{"compound": "amorphous InGaZnO4 (cooled at 270 K/ps)", "system": "Ga atom (bonded to 4 O at 1.80 to 1.91 Å) (the higher in coupling of 2 such), defect-free, quenched sample 1", "method": "r2SCAN with semicore states", "remark": "such values missed their lab check; a learned potential made the glass", "quadrupole coupling C_Q of ⁷¹Ga [MHz]": 25.6}
{"compound": "adsorbate-free m-HfO2(-111)", "system": "ligand transfer O* + NbCl5 → O-NbCl4* + Cl*, which hands Cl to a top Hf atom (originally bonded to 6 O), 1.31 nm² supercell", "method": "transition-state theory on RPBE//r2SCAN+rVV10", "remark": "not checked against measurements; a higher saddle may lie on the way", "log10 of the rate constant of crossing the barrier in s⁻¹ (from the adsorbed state, 150 °C)": 8.5, "log10 of the rate constant of crossing the barrier in s⁻¹ (from the adsorbed state, 250 °C)": 9.2, "log10 of the rate constant of crossing the barrier in s⁻¹ (from the adsorbed state, 350 °C)": 9.7}